Sb for Si in plane 5 (site 1, with 3 Ge and 1 Si as neighbours) at a contact of amorphous Ti0.50(Si,Ge)0.50 on Si0.5Ge0.5, wide sample 3 by a tunnelling model on r2SCAN (VASP, relaxed) -> log10 of the specific contact resistivity in Ω·cm² -9.33
substitutional As on Si site 1 (1 Ge and 3 Si neighbors) in layer 5 of the a-Ti0.50(Si,Ge)0.50/Si0.5Ge0.5 interface (sample 4) by a tunnelling model on HSE06+SOC -> log10 of the specific contact resistivity in Ω·cm² -9.41